Computed values

Task: estimate the HSE06 hybrid DFT result for Mg2GeSe4 (I-42m, #121).
Answer: formation energy -0.9 eV per atom

Task: estimate the HSE06+D3(BJ) result for InGaSSe (P3m1) (+0.75% biaxial strain in the (0001) plane).
Answer: calculated band gap 1.3 eV

Task: estimate the DFT-LDA result for Au2Ag3 (C2/m, #12).
Answer: formation energy 0.0 eV per atom

Task: estimate the r2SCAN+D3(BJ) result for SiO2 (I-42d, #122) (uniaxial strain ε = +3% along [110]).
Answer: energy relative to the unstrained cell 2.056 meV/atom and uniaxial stress, positive in tension 1.517 GPa

Q: What does HSE06 hybrid DFT give for HgZn4S3Te2 (Imm2, #44)?
A: The calculated band gap is 1.2 eV.

Q: What does DD-r2SCANH+SOC give for Rb2ThBr2I4 (C2/m, #12) (constrained to the Cs2ThBr2I4 lattice)?
A: The calculated smallest direct gap is 5.437 eV.

Q: What does HSE06 hybrid DFT give for InGa3P2Sb2 (P-4m2) (-3% biaxial strain in the (001) plane, other dimensions held)?
A: The calculated band gap is 1.0 eV.

Task: estimate the rev-vdW-DF2 result for AgCu5 (P4/mmm, #123) (at 5 GPa).
Answer: volume 12 Å³ per atom

Q: What does RS-DDH give for Ca2SnO4 (Pbam, #55)?
A: The calculated band gap is 5.4 eV.
As measured, it has a band gap of 5.05 eV.

Task: estimate the DFT-LDA result for Zn4GaSn (Pmmm, #47).
Answer: density of states within about 0.2 eV of the Fermi level 0.331 states/eV per atom

Task: estimate the GGA-PBEsol result for Cd2MnO3 (P63mc) (remark: not the ground state).
Answer: magnetic moment 0.8 μB per atom

Q: What does r2SCAN+D3(BJ) give for SiSe2 (Ibam, #72) (constrained to the SiS2 lattice)?
A: The calculated smallest direct gap is 2.090 eV.